Relaxed structures from a DFT study of an ordered monolayer of the phosphonic acid C12H27O3P (R-PO(OH)2 → RPO3* + H2, R = dodecyl) on bare Ir(111)

They can include metastable forms, forms that only their symmetry keeps from distorting, and reference structures, such as a clean host or a free molecule. Many lattices were held, and may come from another functional. Learned potentials proposed many of the starting structures, and made any amorphous part.

A slab (12 C, 25 H, 12 Ir, 3 O and 1 P atoms), relaxed in rev-vdW-DF2 with the first 6 atoms held:
53
Lattice="-4.0664 -2.3477 0 0 -4.6954 0 0 0 42" pbc="T T F"
Ir -2.711 -3.13 1
Ir 0 -3.13 1
Ir -1.355 -0.783 1
Ir -1.355 -3.913 3.213
Ir -2.711 -1.565 3.213
Ir 0 -1.565 3.213
Ir -2.703 -4.7 5.441
Ir -4.059 -2.353 5.47
Ir -1.348 -2.352 5.47
Ir -2.706 -3.121 7.635
Ir -0.006 -3.141 7.635
Ir -1.337 -0.793 7.641
O -3.983 -5.441 9.681
O -1.42 -5.439 9.705
O -2.702 -3.221 9.682
P -2.706 -4.698 10.165
C -2.787 -4.656 11.957
H -1.603 -2.861 12.084
H -3.789 -4.244 12.171
H -2.781 -5.697 12.324
H -0.738 -4.318 12.577
C -1.716 -3.807 12.641
C -2.093 -3.528 14.096
H -3.073 -3.011 14.112
H -0.913 -1.734 14.361
H -2.255 -4.486 14.626
H -0.117 -3.209 14.922
C -1.094 -2.69 14.887
H -2.573 -1.906 16.248
C -1.587 -2.409 16.305
H -0.447 -0.603 16.662
H -1.775 -3.372 16.818
C -0.655 -1.565 17.168
H -3.744 -4.424 17.264
H -2.226 -5.507 18.444
C -1.239 -1.303 18.556
H -0.176 -4.167 19.008
H -1.447 -2.273 19.048
C -0.369 -0.455 19.478
H -3.444 -3.28 19.598
H -1.986 -4.444 20.725
C -1.005 -4.942 20.852
H -1.23 -1.234 21.299
H -3.981 -5.494 21.388
C -0.154 -4.134 21.829
H -3.248 -2.295 21.971
H -1.794 -3.413 23.029
C -0.833 -3.937 23.185
H -1.098 -4.925 23.602
H -3.783 -4.515 23.802
C -4.057 -5.508 24.194
H -3.12 -6.041 24.429
H -0.535 -3.009 25.14

A slab (12 C, 25 H, 12 Ir, 3 O and 1 P atoms), relaxed in rev-vdW-DF2 with the first 6 atoms held:
53
Lattice="-4.0664 -2.3477 0 0 -4.6954 0 0 0 42" pbc="T T F"
Ir -2.711 -3.13 1
Ir 0 -3.13 1
Ir -1.355 -0.783 1
Ir -1.355 -3.913 3.213
Ir -2.711 -1.565 3.213
Ir 0 -1.565 3.213
Ir -2.701 -4.701 5.46
Ir -4.059 -2.352 5.46
Ir -1.348 -2.353 5.46
Ir -4.061 -5.486 7.631
Ir -2.703 -3.132 7.627
Ir -1.353 -0.785 7.641
O -4.056 -5.4 9.683
O -2.774 -3.177 9.672
O -1.27 -0.833 9.709
P -4.048 -3.921 10.163
C -3.927 -3.95 11.954
H -2.93 -4.39 12.137
H -1.067 -3.375 12.187
H -3.885 -2.904 12.302
H -1.896 -1.884 12.65
C -0.924 -2.408 12.699
H -3.57 -5.47 14.148
C -0.496 -2.629 14.15
H -1.629 -4.436 14.521
H -0.337 -1.648 14.638
C -1.445 -3.461 15.009
H -2.429 -2.96 15.076
H -3.96 -6.531 16.324
C -0.877 -3.681 16.411
H -1.971 -5.48 16.943
H -0.664 -2.695 16.868
C -1.758 -4.48 17.368
H -2.74 -3.979 17.473
H -0.149 -0.467 18.642
C -1.114 -4.627 18.745
H -0.852 -3.62 19.125
H -2.197 -1.675 19.452
C -1.974 -5.339 19.787
H -2.954 -4.828 19.864
H -0.341 -1.209 21.086
C -1.309 -5.371 21.162
H -1.054 -4.335 21.46
H -2.402 -2.361 21.98
H -3.123 -5.484 22.337
C -2.153 -1.318 22.26
H -0.496 -1.836 23.543
C -1.462 -1.305 23.625
H -1.208 -4.957 23.888
H -2.551 -2.976 24.512
C -2.298 -1.928 24.742
H -3.247 -6.08 24.882
H -1.761 -1.916 25.703

A slab (12 C, 25 H, 12 Ir, 3 O and 1 P atoms), relaxed in rev-vdW-DF2 with the first 6 atoms held:
53
Lattice="-4.0664 -2.3477 0 0 -4.6954 0 0 0 42" pbc="T T F"
Ir -2.711 -3.13 1
Ir 0 -3.13 1
Ir -1.355 -0.783 1
Ir -1.355 -3.913 3.213
Ir -2.711 -1.565 3.213
Ir 0 -1.565 3.213
Ir -2.703 -4.701 5.46
Ir -4.059 -2.351 5.46
Ir -1.348 -2.353 5.46
Ir -4.061 -5.486 7.64
Ir -2.702 -3.133 7.631
Ir -1.353 -0.786 7.629
O -4.059 -5.394 9.709
O -2.778 -3.175 9.68
O -1.277 -0.829 9.674
P -4.061 -3.909 10.163
C -0.014 -1.445 11.954
H -0.125 -0.362 12.142
H -1.941 -3.949 12.163
H -0.937 -1.931 12.314
H -2.808 -5.423 12.603
C -2.843 -4.321 12.677
C -2.85 -3.874 14.139
H -2.91 -2.768 14.164
H -0.715 -3.986 14.478
H -3.777 -4.231 14.628
H -1.607 -5.415 15.019
C -1.65 -4.31 14.974
H -1.762 -2.628 16.321
C -1.71 -3.733 16.388
H -3.661 -6.14 16.852
H -2.66 -4.044 16.864
C -0.551 -4.114 17.306
H -0.493 -0.521 17.392
H -0.754 -2.396 18.601
C -0.701 -3.499 18.697
H -1.676 -3.805 19.122
H -2.68 -5.891 19.283
C -3.662 -6.208 19.686
H -3.606 -2.614 19.789
H -3.948 -4.477 20.947
C -3.89 -5.578 21.058
H -0.816 -3.541 21.438
H -1.831 -5.607 21.743
C -2.831 -5.918 22.105
H -2.777 -2.321 22.231
H -3.141 -4.165 23.326
C -3.113 -5.263 23.458
H -0.06 -3.201 23.794
H -1.074 -0.634 24.235
C -2.094 -5.62 24.538
H -2.082 -2.011 24.731
H -2.319 -5.114 25.49

A slab (24 C, 50 H, 28 Ir, 6 O and 2 P atoms), relaxed in rev-vdW-DF2 with the first 14 atoms held:
110
Lattice="-9.4882 -2.3477 0 0 -4.6954 0 0 0 42" pbc="T T F"
Ir -6.777 -5.478 1
Ir -4.066 -5.478 1
Ir -8.133 -3.13 1
Ir -5.422 -3.13 1
Ir -2.711 -3.13 1
Ir 0 -3.13 1
Ir -1.355 -0.783 1
Ir -8.133 -6.261 3.213
Ir -6.777 -3.913 3.213
Ir -4.066 -3.913 3.213
Ir -1.355 -3.913 3.213
Ir -5.422 -1.565 3.213
Ir -2.711 -1.565 3.213
Ir 0 -1.565 3.213
Ir -8.13 -4.708 5.439
Ir -0.01 -4.693 5.434
Ir -6.765 -2.344 5.439
Ir -1.359 -2.347 5.444
Ir -5.418 -4.694 5.45
Ir -2.719 -4.695 5.477
Ir -4.063 -2.348 5.483
Ir -9.453 -5.491 7.635
Ir -8.132 -3.126 7.566
Ir -5.441 -3.121 7.648
Ir -2.718 -3.134 7.646
Ir -1.338 -0.772 7.619
Ir -6.81 -5.489 7.651
Ir -4.064 -5.481 7.653
O -6.751 -5.436 9.724
O -4.172 -5.426 9.716
O -5.486 -3.222 9.713
O -2.6 -3.078 9.707
O -0.021 -3.083 9.701
O -1.295 -0.866 9.659
P -5.463 -4.702 10.197
P -1.309 -2.342 10.159
H -9.429 -2.838 11.725
C -1.254 -2.205 11.941
C -5.49 -4.672 12.002
H -4.212 -2.936 12.132
H -8.61 -4.32 12.218
H -2.193 -1.705 12.235
H -6.448 -4.189 12.266
H -5.548 -5.718 12.352
H -3.376 -4.455 12.433
H -1.256 -3.212 12.39
C -0.038 -1.377 12.378
C -4.317 -3.913 12.639
H -8.452 -6.186 13.6
C -0.151 -0.936 13.832
H -1.115 -0.408 13.975
C -4.494 -3.699 14.15
H -7.538 -2.896 14.151
H -3.274 -1.919 14.223
H -5.456 -3.181 14.329
C -8.503 -2.369 14.273
H -0.197 -1.819 14.497
H -2.402 -3.395 14.638
H -4.578 -4.677 14.664
C -3.368 -2.872 14.778
H -7.493 -4.785 15.534
C -8.653 -6.605 15.72
H -0.141 -3.748 15.84
H -6.562 -6.186 16.069
C -7.538 -5.676 16.189
H -2.365 -0.746 16.204
C -3.556 -2.551 16.264
H -8.699 -2.794 16.384
H -4.527 -2.04 16.409
H -1.466 -2.179 16.702
H -3.618 -3.488 16.849
C -2.438 -1.663 16.821
H -6.548 -3.417 17.505
C -7.71 -5.241 17.642
H -8.689 -4.735 17.755
H -5.625 -4.827 18.029
C -6.602 -4.319 18.145
H -1.443 -4.143 18.179
H -7.764 -6.137 18.289
C -2.619 -1.265 18.288
H -3.593 -5.447 18.411
H -0.529 -0.866 18.693
C -1.504 -5.05 18.811
H -2.679 -2.174 18.916
H -5.608 -2.095 19.495
C -6.792 -3.905 19.603
H -7.768 -3.392 19.709
H -4.709 -3.514 20.032
C -5.684 -2.998 20.132
H -6.862 -4.81 20.236
H -0.494 -2.832 20.173
C -1.683 -4.642 20.274
H -2.655 -4.124 20.394
H -9.083 -6.605 20.696
C -0.567 -3.74 20.804
H -1.751 -0.854 20.903
H -4.664 -5.47 21.488
C -5.891 -2.576 21.587
H -6.862 -2.054 21.673
H -3.806 -2.206 22.093
C -4.773 -1.678 22.11
H -8.998 -3.89 22.172
H -5.977 -3.477 22.222
C -0.762 -3.328 22.264
H -1.726 -2.796 22.364
H -8.16 -5.327 22.792
C -9.123 -4.791 22.795
H -0.853 -4.235 22.89
H -4.958 -1.355 23.147
H -9.317 -4.461 23.828

A slab (24 C, 50 H, 28 Ir, 6 O and 2 P atoms), relaxed in rev-vdW-DF2 with the first 14 atoms held:
110
Lattice="-9.4882 -2.3477 0 0 -4.6954 0 0 0 42" pbc="T T F"
Ir -6.777 -5.478 1
Ir -4.066 -5.478 1
Ir -8.133 -3.13 1
Ir -5.422 -3.13 1
Ir -2.711 -3.13 1
Ir 0 -3.13 1
Ir -1.355 -0.783 1
Ir -8.133 -6.261 3.213
Ir -6.777 -3.913 3.213
Ir -4.066 -3.913 3.213
Ir -1.355 -3.913 3.213
Ir -5.422 -1.565 3.213
Ir -2.711 -1.565 3.213
Ir 0 -1.565 3.213
Ir -8.136 -4.707 5.439
Ir -5.418 -4.695 5.444
Ir -0.013 -4.692 5.439
Ir -6.769 -2.345 5.433
Ir -2.715 -4.695 5.482
Ir -4.059 -2.347 5.478
Ir -1.359 -2.346 5.451
Ir -6.815 -5.49 7.634
Ir -4.063 -5.481 7.645
Ir -8.136 -3.125 7.567
Ir -5.441 -3.119 7.62
Ir -1.338 -0.773 7.647
Ir -9.458 -5.489 7.652
Ir -2.716 -3.132 7.654
O -6.759 -5.431 9.699
O -4.18 -5.425 9.706
O -5.489 -3.213 9.66
O -2.608 -3.077 9.715
O -0.028 -3.085 9.726
O -1.293 -0.872 9.713
P -5.471 -4.69 10.158
P -1.318 -2.352 10.198
H -6.875 -2.86 11.732
C -5.53 -4.555 11.94
C -1.295 -2.323 12.004
H -2.592 -5.297 12.142
H -7.665 -4.363 12.216
H -4.599 -4.04 12.235
H -1.228 -3.371 12.35
H -0.343 -1.832 12.272
H -5.511 -5.562 12.388
C -6.761 -3.75 12.38
H -3.412 -2.133 12.429
C -2.478 -1.581 12.642
H -7.884 -6.244 13.623
C -6.655 -3.317 13.837
H -5.702 -2.77 13.982
H -3.552 -4.309 14.239
H -8.763 -2.979 14.174
C -2.307 -1.377 14.154
C -7.809 -2.43 14.291
H -1.353 -0.847 14.338
H -6.589 -4.206 14.494
H -4.404 -1.104 14.646
H -2.211 -2.358 14.661
C -3.445 -5.265 14.789
H -8.841 -4.864 15.571
C -7.657 -1.974 15.738
H -6.687 -6.145 15.854
H -0.263 -3.934 16.101
C -8.781 -5.759 16.22
H -4.475 -3.16 16.227
C -3.259 -4.949 16.276
H -2.295 -4.425 16.421
H -7.594 -2.861 16.398
H -5.353 -4.609 16.719
C -4.388 -4.08 16.839
H -3.183 -1.194 16.857
H -0.309 -1.178 17.54
C -8.609 -5.33 17.674
H -7.637 -4.81 17.787
H -1.21 -2.599 18.071
C -0.239 -2.077 18.182
H -5.413 -1.888 18.206
H -8.541 -6.229 18.317
C -4.212 -3.688 18.308
H -3.245 -3.162 18.434
H -6.306 -3.322 18.715
C -5.339 -2.797 18.835
H -4.139 -4.6 18.931
H -1.253 -4.555 19.522
C -0.051 -1.656 19.637
H -8.57 -3.477 19.739
H -2.138 -1.285 20.065
H -6.378 -5.292 20.197
C -1.168 -0.758 20.163
H -9.457 -4.905 20.273
C -5.166 -2.39 20.299
H -4.201 -1.861 20.42
H -7.258 -2.033 20.723
C -6.292 -6.198 20.829
H -5.088 -3.299 20.926
H -2.22 -3.24 21.499
C -0.967 -0.327 21.615
H -0.002 -4.49 21.699
H -3.054 -4.676 22.128
C -2.095 -4.133 22.134
H -7.364 -4.003 22.197
C -6.102 -5.782 22.289
H -0.872 -1.224 22.255
H -5.142 -5.243 22.388
H -8.195 -5.447 22.813
C -7.236 -4.905 22.819
H -6.006 -1.992 22.916
H -1.91 -3.792 23.164
H -7.047 -4.577 23.853

A slab (24 C, 50 H, 28 Ir, 6 O and 2 P atoms), relaxed in rev-vdW-DF2 with the first 14 atoms held:
110
Lattice="-9.4882 -2.3477 0 0 -4.6954 0 0 0 42" pbc="T T F"
Ir -6.777 -5.478 1
Ir -4.066 -5.478 1
Ir -8.133 -3.13 1
Ir -5.422 -3.13 1
Ir -2.711 -3.13 1
Ir 0 -3.13 1
Ir -1.355 -0.783 1
Ir -8.133 -6.261 3.213
Ir -6.777 -3.913 3.213
Ir -4.066 -3.913 3.213
Ir -1.355 -3.913 3.213
Ir -5.422 -1.565 3.213
Ir -2.711 -1.565 3.213
Ir 0 -1.565 3.213
Ir -8.13 -4.707 5.433
Ir -5.418 -4.697 5.447
Ir -0.008 -4.696 5.431
Ir -6.766 -2.346 5.438
Ir -2.72 -4.699 5.477
Ir -4.063 -2.349 5.476
Ir -1.358 -2.348 5.465
Ir -9.461 -5.468 7.64
Ir -6.816 -5.492 7.637
Ir -8.132 -3.132 7.567
Ir -5.442 -3.124 7.633
Ir -1.339 -0.781 7.631
Ir -4.064 -5.491 7.651
Ir -2.711 -3.123 7.653
O -4.184 -5.458 9.712
O -6.763 -5.449 9.705
O -5.486 -3.238 9.685
O -2.594 -3.162 9.727
O -0.017 -3.163 9.712
O -1.288 -0.683 9.678
P -5.471 -4.718 10.172
P -1.304 -3.902 10.181
H -6.839 -2.929 11.877
C -5.509 -4.638 11.964
C -1.221 -4.092 11.967
H -0.306 -4.701 12.08
H -2.069 -4.744 12.233
H -7.651 -4.452 12.248
H -4.577 -4.127 12.267
H -5.475 -5.666 12.364
H -0.657 -2.032 12.353
C -6.74 -3.864 12.462
H -3.11 -1.94 12.704
C -1.143 -2.866 12.884
C -2.483 -2.421 13.481
H -0.474 -3.124 13.724
H -7.844 -6.437 13.825
H -3.041 -3.318 13.813
C -6.644 -3.53 13.95
H -5.687 -3.005 14.141
H -8.755 -3.185 14.292
C -7.794 -2.657 14.447
H -1.73 -0.594 14.392
H -6.601 -4.464 14.545
H -4.243 -5.254 14.7
C -2.286 -1.502 14.691
H -1.632 -2.022 15.418
C -3.574 -1.09 15.404
H -4.125 -1.997 15.722
H -8.826 -5.146 15.798
C -7.658 -2.266 15.918
H -6.687 -1.754 16.071
H -0.269 -4.225 16.277
H -2.765 -3.989 16.3
C -8.785 -6.061 16.421
H -7.617 -3.182 16.54
C -3.306 -4.901 16.624
H -5.257 -3.964 16.707
H -2.617 -0.735 17.312
C -4.564 -4.493 17.39
H -5.101 -5.403 17.723
H -0.328 -1.509 17.77
C -8.63 -5.664 17.887
H -7.659 -5.149 18.025
H -1.236 -2.938 18.282
H -3.733 -2.697 18.27
C -0.265 -2.418 18.402
H -8.579 -6.577 18.511
C -4.272 -3.606 18.603
H -6.22 -2.669 18.684
H -3.58 -4.136 19.285
C -5.529 -3.197 19.37
H -6.067 -4.106 19.701
H -1.299 -4.916 19.773
C -0.082 -2.009 19.863
H -8.605 -3.827 19.975
H -2.172 -1.663 20.304
H -4.701 -1.402 20.258
C -1.207 -1.128 20.403
H -0.002 -2.918 20.49
H -7.184 -6.048 20.627
C -5.249 -2.308 20.583
H -4.571 -2.838 21.281
C -6.519 -1.891 21.327
H -7.073 -2.798 21.634
H -2.298 -3.652 21.799
C -1.004 -0.711 21.861
H -0.056 -0.149 21.948
H -5.691 -4.803 22.274
H -3.105 -5.128 22.377
C -2.158 -4.564 22.404
H -0.879 -1.617 22.483
C -6.246 -5.715 22.551
H -7.181 -5.402 23.043
H -5.641 -1.561 23.297
H -1.981 -4.252 23.445

A slab (12 C, 25 H, 16 Ir, 3 O and 1 P atoms), relaxed in rev-vdW-DF2 with the first 8 atoms held:
57
Lattice="-5.4218 0 0 0 -4.6954 0 0 0 42" pbc="T T F"
Ir -2.711 -3.13 1
Ir 0 -3.13 1
Ir -4.066 -0.783 1
Ir -1.355 -0.783 1
Ir -4.066 -3.913 3.213
Ir -1.355 -3.913 3.213
Ir -2.711 -1.565 3.213
Ir 0 -1.565 3.213
Ir -4.061 -2.342 5.444
Ir -1.364 -2.341 5.446
Ir -0.002 -0.011 5.447
Ir -2.712 -4.69 5.452
Ir -2.714 -3.122 7.625
Ir -0.004 -3.128 7.574
Ir -4.094 -0.794 7.642
Ir -1.335 -0.793 7.656
O -2.723 -3.213 9.686
O -4.014 -0.73 9.703
O -1.423 -0.717 9.741
P -2.727 -4.691 10.185
H -4.517 -3.24 11.676
C -2.821 -4.571 11.975
H -2.001 -3.895 12.274
C -4.19 -4.006 12.405
H -2.619 -0.865 12.421
H -4.942 -0.118 12.357
H -0.534 -2.23 13.439
C -4.159 -3.374 13.797
H -3.442 -2.531 13.795
C -0.11 -2.867 14.242
H -0.801 -3.726 14.348
H -3.77 -4.098 14.54
H -1.93 -1.008 15.186
H -4.834 -1.2 15.432
C -0.082 -2.074 15.548
C -1.464 -1.6 15.999
H -2.123 -2.477 16.15
H -5.051 -2.694 16.347
H -3.311 -4.431 16.956
H -0.794 -4.566 17.117
C -1.431 -0.762 17.277
C -2.814 -0.319 17.757
H -3.451 -1.21 17.919
H -0.936 -1.342 18.081
H -4.648 -3.144 18.737
H -2.133 -3.288 18.871
C -2.77 -4.179 19.036
C -4.147 -3.737 19.529
H -4.787 -4.627 19.686
H -2.268 -0.066 19.834
H -0.584 -1.891 20.534
H -3.464 -2.023 20.657
C -4.099 -2.914 20.818
C -0.061 -2.484 21.303
H -0.695 -3.359 21.524
H -3.596 -3.506 21.606
H -0.004 -1.871 22.216

A slab (12 C, 25 H, 16 Ir, 3 O and 1 P atoms), relaxed in rev-vdW-DF2 with the first 8 atoms held:
57
Lattice="2.7109 4.6954 0 -2.7109 4.6954 0 0 0 42" pbc="T T F"
Ir 0 1.565 1
Ir -1.355 3.913 1
Ir 1.355 3.913 1
Ir 0 6.261 1
Ir 0 3.13 3.213
Ir -1.355 5.478 3.213
Ir 1.356 5.478 3.213
Ir 0 7.826 3.213
Ir 0 0 5.448
Ir -1.348 2.352 5.442
Ir 1.347 2.352 5.445
Ir 0.002 4.687 5.444
Ir -1.342 3.908 7.642
Ir 0.002 6.26 7.582
Ir -0.002 1.579 7.652
Ir 1.346 3.904 7.661
O -0.015 1.481 9.721
O 1.443 3.938 9.749
O -1.41 3.968 9.696
P -2.696 4.695 10.196
H -0.641 5.699 11.726
C -2.55 4.689 11.986
H 0.433 8.347 12.249
H 1.889 4.897 12.44
H 0.826 2 12.484
C -1.465 5.673 12.464
H 0.866 6.518 13.601
H -0.415 4.289 13.737
C -0.899 5.282 13.829
C 0.114 6.287 14.381
H -1.721 5.149 14.559
H -0.397 7.246 14.598
H -0.167 2.407 15.402
H 1.362 4.845 15.395
C 0.836 5.792 15.634
C -0.874 2.103 16.2
H 0.093 5.531 16.412
H -1.409 3.028 16.492
H -2.259 5.345 17.099
H 1.607 2.9 17.162
C -0.086 1.572 17.397
C 0.912 2.582 17.963
H 1.921 5.958 18.193
H 0.369 3.498 18.271
H -0.452 5.827 18.836
H 0.697 8.07 18.93
C -0.997 6.739 19.148
C -0.005 7.749 19.724
H -1.693 6.414 19.946
H 2.162 3.969 20.031
H 1.33 6.299 20.615
H -0.216 3.863 20.724
C 0.786 7.214 20.919
C -0.942 3.541 21.488
H 0.078 6.896 21.708
H -1.472 4.443 21.839
H -0.375 3.133 22.34

A slab (12 C, 25 H, 16 Ir, 3 O and 1 P atoms), relaxed in rev-vdW-DF2 with the first 8 atoms held:
57
Lattice="-5.4218 0 0 0 -4.6954 0 0 0 42" pbc="T T F"
Ir -2.711 -3.13 1
Ir 0 -3.13 1
Ir -4.066 -0.783 1
Ir -1.355 -0.783 1
Ir -4.066 -3.913 3.213
Ir -1.355 -3.913 3.213
Ir -2.711 -1.565 3.213
Ir 0 -1.565 3.213
Ir -4.071 -2.347 5.443
Ir -1.35 -2.347 5.442
Ir -2.711 -0.008 5.441
Ir -5.421 -0.002 5.468
Ir -5.42 -3.132 7.628
Ir -2.709 -3.14 7.579
Ir -1.374 -0.781 7.644
Ir -4.044 -0.781 7.65
O -5.415 -3.044 9.693
O -4.12 -0.841 9.731
O -1.291 -0.838 9.71
P -5.42 -1.564 10.187
H -1.504 -3.279 11.817
C -0.065 -1.662 11.982
H -2.212 -1.721 12.25
H -4.588 -2.226 12.289
C -1.346 -2.379 12.442
H -5.404 -0.644 12.402
H -2.705 -4.416 13.677
C -1.299 -2.792 13.914
H -0.41 -3.431 14.081
H -3.437 -2.904 14.229
C -2.549 -3.553 14.355
H -1.157 -1.899 14.556
H -3.866 -1.004 15.541
C -2.489 -4.05 15.8
H -1.592 -4.686 15.929
H -4.627 -4.204 16.099
C -3.728 -0.143 16.226
H -2.349 -3.187 16.482
H -5.043 -2.302 17.402
C -3.668 -0.65 17.667
H -2.77 -1.284 17.795
H -0.384 -0.804 17.951
C -4.909 -1.44 18.085
H -3.532 -4.486 18.354
H -0.829 -3.577 19.27
C -4.857 -1.94 19.53
H -3.965 -2.582 19.663
H -1.574 -2.07 19.82
C -0.683 -2.715 19.951
H -4.714 -1.078 20.21
H -2.09 -0.126 21.121
C -0.634 -3.218 21.395
H -5.174 -3.873 21.522
C -1.899 -3.974 21.802
H -2.782 -3.316 21.768
H -0.477 -2.36 22.075
H -1.822 -4.377 22.824
